Computed values

PBEsol ΔSCF on r2SCAN+rVV10 geometries run on p(2×2) asymmetric-dimer reconstruction of clean Si(100), N atom (bonded to 2 C and Ta, and to Si of the surface; N-C 1.48 Å, N-Ta 2.47 Å, N-surface Si 1.89 Å) of intact adsorbed Ta(NMe2)5, coverage 0.85 per nm² (remark: not checked against measurements; partly dissociated, with a bond stretched by over 18%; at best metastable, as a reacted form is lower) finished: core-level N 1s binding-energy shift (relative to N bonded to 2 C and Ta in gaseous Ta(NMe2)5, 1.44, 1.45 and 2.03 Å from its heavy neighbours) = 1.77 eV
RPBE run on θ-TaN in P-6m2, Ge on Ta's site next to a vacancy of Ta, in the lowest form on its migration path (remark: a rival form or path lies close; not checked against measurements) finished: lowest principal value of the force dipole tensor (positive when it dilates the crystal) = -11.4 eV, middle principal value of the elastic dipole tensor Pij (positive = expands the crystal) = 0.4 eV, elastic dipole tensor, max. principal value (> 0 for expansion) = 0.4 eV
rev-vdW-DF2//r2SCAN+rVV10 run on amorphous-phase Al₂O₃, θ(F) = 7.2 nm⁻², reaction Al* + 3 F* + CH3OH(g) → Al vacancy + AlF2(OCH3)(g) + HF(g) at a top Al atom (originally bonded to 2 O and 2 F), 1.11 nm² cell (remark: r2SCAN+rVV10 missed its lab check on which materials etch; one patch of a glass that a learned potential made; the surface is metastable, as it has a lower form) finished: overall ΔE per removed atom = 3.22 eV
LAK on r2SCAN geometries run on β-Ga2O3 (C2/m) with S on 2.78% of the O sites (1.6×10²¹ cm⁻³), periodic array of neutral dopants, site beside 3 Ga (1 of them tetrahedral), at the undoped r2SCAN lattice, no spin-orbit coupling (remark: not checked against measurements) finished: host-core-aligned shift of the conduction band minimum (CBM) with doping = 0.147 eV, remaining spectral weight at the bottom of the conduction band = 97 %, S contribution to the conduction band minimum = 1.5 %